Simulation summary

At the DFT (PBEsol) level, perovskite SrZrO3 with 2 N for O and 1 O vacancy in 8 formula units (lowest arrangement found, stress-free, space group P1, pseudocubic axes a ≤ b ≤ c, single domain at 0 K and fixed strain) (remark: not checked against measurements; the cell is polar, so this may be a frozen ferroelectric's response) shows a permittivity between fields of ±1 MV/cm (along b) of 38.0, a polarization induced by 1 MV/cm (along b, in the stiffer sense) of 3.27 μC/cm², an energy density stored at 1 MV/cm (along b, in the stiffer sense) of 1.63 J/cm³, a polarization induced by 1 MV/cm (along b, in the softer sense) of 3.28 μC/cm² and an energy density stored at 1 MV/cm (along b, in the softer sense) of 1.63 J/cm³. According to hybrid DFT (HSE06), a regular Si-Si bond with added N near the interface of SiO2 on Si0.75Ge0.25(001) strained to Si (1.6 Å into the Si0.75Ge0.25 from interface 1) (remark: one site in one model; the defect moves or rebonds away from this site; not checked against measurements) has a passivation reaction energy (negative if exothermic) exchanging atoms with N2 molecules (Fermi level at mid-gap of Si0.75Ge0.25) of -1.47 eV and a passivation reaction energy (negative if exothermic) from NH3, releasing 3/2 H2 (Fermi level at mid-gap of Si0.75Ge0.25) of -0.36 eV. According to r2SCAN+rVV10//rev-vdW-DF2, the reaction IrCl(CO)3* → IrCl(CO)2* + CO* on Si-terminated IrSi(011) (axes b < a < c) precovered with 7.6 CH3 per nm² (1.57 nm² cell) (remark: the same calculation in rev-vdW-DF2 missed its lab check on clean surfaces' barriers; the layer rearranges into a higher form than its reference, and a lower one may exist; it binds differently on the clean surface) has an energy of the transition state less that on the clean surface, both relative to the gas of 3.32 eV. According to DFT (r2SCAN), an N vacancy near the interface of Si3N4 on the polar faces of GaN (1.4 Å into the amorphous Si3N4 from interface 2, the N face, (000-1), of GaN against Si3N4) (remark: one site in one model; the same calculation in HSE06 missed its lab check) has a transition level above valence band of GaN (+1/-1) of 2.13 eV. According to DD-PBE0 on HSE06 geometries, B on Ga's site next to Be on Ga's site in wurtzite GaN (P63mc) (charge 0, spin 1/2, about Cs symmetry, nucleus: Be with 3 N at 1.70 to 1.71 Å, part of the defect, 2.83 Å from the atom with the most spin) has an isotropic ⁹Be hyperfine coupling a of 0.52 MHz, an axial ⁹Be hyperfine coupling b (A∥ = a + 2b) of -0.46 MHz, a quadrupole coupling eQVzz/h of ⁹Be of 2.14 MHz and a net spin on the atom (in its Voronoi cell) of 0.006 electrons. According to hybrid DFT (HSE06), gallium on the hafnium site near the interface of a-HfO2 on a-In3GaZn2O8 (0.7 Å into the amorphous HfO2 from interface 2, at a site bonded to 8 O, Fermi level at the VBM of amorphous In3GaZn2O8, against α-Ga and hcp Hf) (remark: one site in one model; a hybrid's energy for a metal is a doubtful reference; not checked against measurements) has a formation energy (charge 0) of 7.23 eV and a formation energy (charge -1) of 8.32 eV. According to binary-encounter-Bethe (BEB) theory on G0W0 levels//ωB97X-D3(BJ), gaseous NbF5(C2H4) (name: (ethylene)pentafluoroniobium) (remark: not checked against measurements) has a total electron-impact ionization cross section at 100 eV of 14.7 Å², a total electron-impact ionization cross section at 200 eV of 13.0 Å², a total electron-impact ionization cross section at 500 eV of 8.40 Å² and a total electron-impact ionization cross section at 1000 eV of 5.30 Å². At the r2SCAN+rVV10 level, Gd substituting for Hf at the 180° domain wall on (110) in ferroelectric orthorhombic (Pca2_1) HfO2 (with the tetragonal pattern reversed and the polar layers in register, charge -1, defect at (0, 0, 0) of the non-polar parent's cell, one defect per 73 Å² of wall) (remark: not checked against measurements; uncorrected for its images' field, which can attract the wall) shows a binding energy to the wall (positive if they attract) of 0.057 eV and a size of its energy difference between the two domains of 0.001 eV. According to harmonic transition-state theory on rev-vdW-DF2, scission of surface-bound CC(O)CCO into surface-bound CC(C)O and CO on Ir(100) (remark: this method missed its lab check on barriers) has a log10 of the forward rate constant in s⁻¹ (200 °C) of 9.0, a log10 of the forward rate constant in s⁻¹ (300 °C) of 9.8, a log10 of the forward rate constant in s⁻¹ (400 °C) of 10.3 and a log10 of the backward rate constant in s⁻¹ (300 °C, per site at unit coverages) of 3.0. According to ωB97X-D3(BJ), the gas-phase ligand-exchange reaction In(CH3)3 + GeH4 → InH(CH3)2 + GeH3CH3 has a reaction entropy at 298 K and 1 bar of 2.2 J/(mol K) and a zero-point contribution to the reaction enthalpy of 1.8 kJ/mol. At the ωB97X-D3(BJ) level, gaseous CoH(OH)Cl2 (remark: a species has a lower, rearranged form) shows a dipole moment of 2.14 D. At the DFT (r2SCAN) level, an H atom (neighbours Zn at 1.70 Å (which has 3 O), Ga at 1.80 Å (3 O); nearest O at 2.45 and 2.62 Å) at an O vacancy holding one H (charge -1; as H on metal; the missing O was bonded to 2 Ga and 1 Zn; nearest metals Ga at 1.3 Å, Ga at 1.7 Å, Zn at 2.1 Å, Ga at 3.0 Å and Ga at 3.5 Å) in amorphous In-Ga-Zn-O (In:Ga:Zn = 1:4:1) (remark: such values missed their lab check, which had only other elements; a learned potential made the glass; metals trap two of the electrons, and in HSE06 such forms are almost never as stable as charge +1) shows a quadrupole coupling C_Q of ²H of 0.048 MHz and a field-gradient asymmetry η of 0.57. According to r2SCAN+rVV10, the etch step (*Si)2(*SiCl)SiCl + CF3(g) → (*Si)2SiCl(CF3) + *SiCl• (CF3• breaking the Si-Si dimer bond) on Si(100)-(2×1):Cl with one Cl per dimer atom (1.18 nm² cell) has a length of the new Si-C bond in the product of 1.98 Å. At the r2SCAN+rVV10 on rev-vdW-DF2 geometries level, an ordered monolayer of the carboxylic acid C5H10O2 (R-COOH → RCOO* + ½ H2, R = butyl) on unmodified TiC (100) surface (5.36 molecules per nm², 1 per cell) (remark: this kind of calculation missed its lab check; such changes were mostly too negative) shows a change in work function on coating of -0.34 eV. At the DFT (r2SCAN) level, a Zn atom (bonded to 4 O; 3.57 Å from the defect) at an O vacancy (charge +2; the missing O was bonded to 3 In; nearest metals In at 2.2 Å, In at 2.5 Å, In at 3.1 Å, Ga at 3.5 Å and In at 3.5 Å) in amorphous In-Ga-Zn oxide (In:Ga:Zn = 3:1:1) (remark: such values missed their lab check; a learned potential made the glass) shows a quadrupole coupling C_Q of ⁶⁷Zn of 24.2 MHz and a field-gradient asymmetry η of 0.54. According to PBEsol on r2SCAN geometries, In-for-Ta substitution in amorphous Ta50N32O18 (mean over sites) (remark: not checked against measurements; a learned potential made the glass; some hops differ from the host atom's; sites were chosen for an easy hop of the host's atom) has a binding energy to a neighbouring Ta vacancy (positive if they attract) of 0.30 eV and an activation energy of the vacancy hop relative to Ta's own (barrier difference less binding) of -0.91 eV. According to DFT (r2SCAN), an arsenic vacancy paired with a silicon-for-arsenic substitution in zinc-blende gallium arsenide (charge 0, C1 symmetry, atom: the defect's Si, with 4 Ga as neighbours) has an on-site force constant (stiffest axis, with all other atoms held) of 14.2 eV/Å², an on-site force constant (middle axis, with all other atoms held) of 13.6 eV/Å² and an on-site force constant (softest axis, with all other atoms held) of 9.81 eV/Å². According to r2SCAN+rVV10, yttrium-doped wurtzite ZnO (8.33% of the cation sites) with 4.17% compensating cation vacancies (stress-free, one quasi-random Zn42Y4O48 cell, uniform polarization reversal through the layered hexagonal structure) (remark: this method missed its lab check; real films switch at far lower fields) has an intrinsic coercive field from the path's steepest slope (forward) of 15.1 MV/cm and an intrinsic coercive field from the path's steepest slope (backward) of 16.4 MV/cm. At the DFT (r2SCAN) level, an O atom (bonded to 1 Ga and 2 Zn; to 1 Ga and 3 Zn without the defect; 2.42 Å from the defect) at interstitial H (charge +1; as a hydroxyl; nearest metals Zn at 2.3 Å, Zn at 2.4 Å, Zn at 2.4 Å, Zn at 2.6 Å and Ga at 3.6 Å) in a-GaZnO (Ga:Zn = 1:1) (remark: not checked against measurements; a learned potential made the glass; without the cell's charged background, about 0.2 eV higher per unit of positive charge; with the core hole its sign may differ) shows an initial-state O 1s binding-energy shift (relative to its element's mean in the defect-free film) of -0.14 eV and an initial-state O 1s binding-energy shift (relative to the same atom without the defect) of -0.09 eV. At the HSE06+D3(BJ) level, an O vacancy with added F near the interface of amorphous SiO2 on monolayer MoS2 (1.8 Å into the amorphous SiO2 from interface 1) (remark: one site in one model) shows a net spin moment (charge state +1) of 0.00 μB, a length of the F atom's shortest bond, to Si (charge state +1) of 1.579 Å and an intrinsic atomic orbital (IAO) charge of the F atom (charge state +1) of -0.55 e. According to LAK on r2SCAN geometries, an O atom (bonded to 4 Zn; 2.97 Å from the defect) at an O vacancy (charge 0; the missing O was bonded to 1 Ga and 2 Zn; nearest metals Zn at 1.6 Å, Zn at 1.6 Å, Ga at 1.6 Å, Zn at 3.3 Å and Zn at 3.4 Å) in a-GaZnO (Ga:Zn = 1:2) (remark: such values missed their lab check; a learned potential made the glass) has a quadrupole coupling C_Q of ¹⁷O of -2.14 MHz. According to optB88-vdW on rev-vdW-DF2 geometries, an ordered monolayer of the amine C6H7N (R-NH2 → RNH2*, R = phenyl) on bare β-Ga2O3(010) (4.37 molecules per nm², 3 per cell) (remark: this kind of calculation missed its lab check; such changes were mostly too negative) has a change in work function on coating (the step in the vacuum level, with no band bending) of -2.18 eV. According to ωB97M-V//r2SCAN+rVV10, the reaction O-H* + Cu(hfac)(vtms) → O-Cu(vtms)* + Hhfac (first ligand exchange; vtms = vinyltrimethylsilane) on hydroxylated monoclinic-phase HfO2 (-111), OH site density 2.3 per nm² terminal plus 2.3 per nm² bridging (1.31 nm² cell) (remark: not checked against measurements; a bond of the adsorbed molecule has already changed; other bonds change too) has an adsorption energy before reaction (negative if bound) of -2.21 eV. At the HSE06 on r2SCAN+rVV10 geometries level, antipolar orthorhombic (Pbca) Hf0.5Zr0.5O2 (clamped to the polar phase's (101) plane at +1% biaxial strain, in its own lowest orientation, one quasi-random Hf16Zr16O64 cell) (remark: not checked against measurements) shows a highest filled level relative to the polar Pca21 film's (aligned at the anions) of -0.12 eV and a lowest empty level relative to the polar Pca21 film's (aligned at the anions) of -0.22 eV.